First-principles data

According to HSE, Ag on Al's site in GaAl7N8 [Cm] (an ordered alloy, on the 2a site with 4 N neighbours at a mean 1.90 Å, with the pure elements as reservoirs) (remark: not checked against measurements) has an E_form (E_F at midgap) of 7.37 eV, a ground-state defect charge for E_F − E_V = E_g/2 of -2 e, a formation energy in the +1 charge state with the Fermi level at the valence band maximum of 7.70 eV, a formation energy in the 0 charge state with the Fermi level at the valence band maximum of 8.57 eV, a formation energy in the -1 charge state with the Fermi level at the valence band maximum of 10.20 eV and a formation energy in the -2 charge state with the Fermi level at the valence band maximum of 12.60 eV.
According to rev-vdW-DF2 with HSE06 band edges, Ti on Al's site in Al8SbAs7 [F-43m] (an ordered alloy, on the 16e site with 4 As neighbours at a mean 2.48 Å, with the pure elements as reservoirs) (remark: not checked against measurements) has an E_form (E_F at midgap) of 1.00 eV and a ground-state defect charge for E_F − E_V = E_g/2 of 1 e.
At the HSE level, Ag_Pb in rock-salt lead monosulfide (with the pure elements as reservoirs) (remark: not checked against measurements) shows an E_form (E_F at midgap) of 0.80 eV, a ground-state defect charge for E_F − E_V = E_g/2 of -1 e and a formation energy in the -1 charge state with the Fermi level at the valence band maximum of 1.20 eV.
According to rev-vdW-DF2 with HSE06 band edges, Sn_Te in BiSbTe3 [P2/m, #10] (an ordered alloy, on the 2n site with 1 Sb + 2 Bi neighbours at a mean 3.04 Å, with the pure elements as reservoirs) (remark: an unsure finite-size correction; not checked against measurements) has an E_form (E_F at midgap) of 0.85 eV and a ground-state defect charge for E_F − E_V = E_g/2 of -2 e.
According to HSE, Zr_Zn in cubic zinc monosulfide (with the pure elements as reservoirs) (remark: a hybrid suits this metal reservoir poorly; not checked against measurements) has an E_form (E_F at midgap) of 0.16 eV, a ground-state defect charge for E_F − E_V = E_g/2 of 2 e, a formation energy in the +2 charge state with the Fermi level at the valence band maximum of -3.21 eV, a formation energy in the +1 charge state with the Fermi level at the valence band maximum of -1.51 eV and a formation energy in the 0 charge state with the Fermi level at the valence band maximum of 1.20 eV.
According to HSE, Pt_i in ordered Mg0.25Zn0.75Se [P-43m, #215] (an ordered alloy, with the pure elements as reservoirs) (remark: a lower state may be missing; a hybrid suits this metal reservoir poorly; not checked against measurements) has an E_form (E_F at midgap) of 1.77 eV, a ground-state defect charge for E_F − E_V = E_g/2 of 0.00 e, a formation energy in the +2 charge state with the Fermi level at the valence band maximum of 0.60 eV, a formation energy in the +1 charge state with the Fermi level at the valence band maximum of 1.03 eV and a formation energy in the 0 charge state with the Fermi level at the valence band maximum of 1.77 eV.
At the r²SCAN with HSE06 band edges level, a vanadium-on-Ce substitution in fluorite ceric oxide (with the pure elements as reservoirs) (remark: not checked against measurements) shows an E_form (E_F at midgap) of 4.07 eV and a ground-state defect charge for E_F − E_V = E_g/2 of 1 e.
According to HSE, Ga_Mg in ordered Mg0.5Zn0.5Se [P-4m2, #115] (an ordered alloy, with the pure elements as reservoirs) (remark: a lower state may be missing; not checked against measurements) has an E_form (E_F at midgap) of 1.24 eV, a ground-state defect charge for E_F − E_V = E_g/2 of 1 e and a formation energy in the +1 charge state with the Fermi level at the valence band maximum of -0.23 eV.
At the HSE level, Ni_i in rhombohedral barium metatitanate (with the pure elements as reservoirs) (remark: a lower state may be missing; a hybrid suits this metal reservoir poorly; not checked against measurements) shows an E_form (E_F at midgap) of 1.24 eV, a ground-state defect charge for E_F − E_V = E_g/2 of 2 e, a formation energy in the +3 charge state with the Fermi level at the valence band maximum of -3.69 eV, a formation energy in the +2 charge state with the Fermi level at the valence band maximum of -2.92 eV, a formation energy in the +1 charge state with the Fermi level at the valence band maximum of -0.11 eV and a formation energy in the 0 charge state with the Fermi level at the valence band maximum of 3.61 eV.
At the r²SCAN with HSE06 band edges level, Ni_Nb in ferroelectric lithium metaniobate (with the pure elements as reservoirs) (remark: not checked against measurements) shows an E_form (E_F at midgap) of 8.59 eV and a ground-state defect charge for E_F − E_V = E_g/2 of -3 e.
According to HSE, Au_i in 2H-molybdenum(IV) selenide (with the pure elements as reservoirs) (remark: a lower state may be missing; not checked against measurements) has an E_form (E_F at midgap) of 2.53 eV, a ground-state defect charge for E_F − E_V = E_g/2 of 1 e, a formation energy in the +1 charge state with the Fermi level at the valence band maximum of 1.83 eV and a formation energy in the -1 charge state with the Fermi level at the valence band maximum of 4.15 eV.
At the r²SCAN with HSE06 band edges level, Cu on Ga's site in GaAl3P4 [P-43m] (an ordered alloy, with the pure elements as reservoirs) (remark: not checked against measurements) shows an E_form (E_F at midgap) of 2.25 eV and a ground-state defect charge for E_F − E_V = E_g/2 of -1 e.
According to r²SCAN+rVV10 with HSE06 band edges, Co_i in trigonal tellurium [P3121, #152] (with the pure elements as reservoirs) (remark: an unsure finite-size correction; a lower state may be missing; not checked against measurements) has an E_form (E_F at midgap) of 0.80 eV and a ground-state defect charge for E_F − E_V = E_g/2 of 1 e.
According to r²SCAN+rVV10 with HSE06 band edges, Cd_Ga in ordered Ga0.5Al0.5Sb [P-4m2, #115] (an ordered alloy, with the pure elements as reservoirs) (remark: not checked against measurements) has an E_form (E_F at midgap) of 0.53 eV and a ground-state defect charge for E_F − E_V = E_g/2 of -1 e.
At the HSE level, I on Sb's site in Al2SbAs [P-4m2] (an ordered alloy, with the pure elements as reservoirs) (remark: not checked against measurements) shows an E_form (E_F at midgap) of 1.15 eV, a ground-state defect charge for E_F − E_V = E_g/2 of 2 e, a formation energy in the +2 charge state with the Fermi level at the valence band maximum of -0.19 eV and a formation energy in the 0 charge state with the Fermi level at the valence band maximum of 2.09 eV.
According to HSE, Cr_Ga in ordered Ga0.875Al0.125As [F-43m, #216] (an ordered alloy, on the 4a site with 4 As neighbours at a mean 2.46 Å, with the pure elements as reservoirs) (remark: a hybrid suits this metal reservoir poorly; not checked against measurements) has an E_form (E_F at midgap) of 1.50 eV, a ground-state defect charge for E_F − E_V = E_g/2 of -1 e, a formation energy in the +1 charge state with the Fermi level at the valence band maximum of 1.41 eV, a formation energy in the 0 charge state with the Fermi level at the valence band maximum of 1.57 eV and a formation energy in the -1 charge state with the Fermi level at the valence band maximum of 2.24 eV.
At the r²SCAN with HSE06 band edges level, Na_Si in silicon carbodiimide nitride [Aea2, #41] (with the pure elements as reservoirs) (remark: not converged with the cell's size; an unsure finite-size correction; not checked against measurements) shows an E_form (E_F at midgap) of 5.92 eV and a ground-state defect charge for E_F − E_V = E_g/2 of -3 e.
At the rev-vdW-DF2 with HSE06 band edges level, F on N's site in Si2ON2 [Cmc21] (with the pure elements as reservoirs) (remark: not checked against measurements) shows an E_form (E_F at midgap) of 1.08 eV.
At the rev-vdW-DF2 with HSE06 band edges level, F_Se in ordered Mg0.125Zn0.875Se [F-43m, #216] (an ordered alloy, on the 16e site with 3 Zn + 1 Mg neighbours at a mean 2.47 Å, with the pure elements as reservoirs) (remark: not checked against measurements) shows an E_form (E_F at midgap) of -1.86 eV and a ground-state defect charge for E_F − E_V = E_g/2 of 1 e.
According to rev-vdW-DF2 with HSE06 band edges, interstitial Mn in Ge4Se3S [P-1] (an ordered alloy, with the pure elements as reservoirs) (remark: a lower state may be missing; not checked against measurements) has an E_form (E_F at midgap) of 1.08 eV and a ground-state defect charge for E_F − E_V = E_g/2 of 1 e.
At the r²SCAN+rVV10 with HSE06 band edges level, Er_Zn in zinc telluride (with the pure elements as reservoirs) (remark: the guest's 4f shell is frozen; not checked against measurements) shows an E_form (E_F at midgap) of -0.81 eV and a ground-state defect charge for E_F − E_V = E_g/2 of 1 e.
At the r²SCAN+rVV10 with HSE06 band edges level, Zn_Pb in rock-salt lead monoselenide [Fm-3m, #225] (with the pure elements as reservoirs) (remark: not checked against measurements) shows an E_form (E_F at midgap) of 0.64 eV and a ground-state defect charge for E_F − E_V = E_g/2 of 0.00 e.
According to HSE, Li_Ga in luzonite Ga0.75Al0.25As [P-43m, #215] (an ordered alloy, with the pure elements as reservoirs) (remark: not checked against measurements) has an E_form (E_F at midgap) of 0.89 eV, a ground-state defect charge for E_F − E_V = E_g/2 of -2 e, a formation energy in the 0 charge state with the Fermi level at the valence band maximum of 1.90 eV, a formation energy in the -1 charge state with the Fermi level at the valence band maximum of 2.05 eV and a formation energy in the -2 charge state with the Fermi level at the valence band maximum of 2.56 eV.
At the HSE level, Si_Mg in magnesium aluminium oxide spinel [Fd-3m, #227] (with the pure elements as reservoirs) (remark: not checked against measurements) shows an E_form (E_F at midgap) of 0.95 eV, a ground-state defect charge for E_F − E_V = E_g/2 of 2 e, a formation energy in the +2 charge state with the Fermi level at the valence band maximum of -6.23 eV and a formation energy in the 0 charge state with the Fermi level at the valence band maximum of 6.01 eV.